We ran r2SCAN meta-GGA on chromium substituting for niobium (Cr_{Nb}) in NbAu2 (space group P6/mmm) (1 of 9 replaced) and found that its unit-cell parameter a is 4.662 Å, its lattice constant c is 2.746 Å, its average nearest-neighbor distance at the 14-coordinate dopant site is 2.992 Å and its relative change in mean atomic volume is 0.122 %.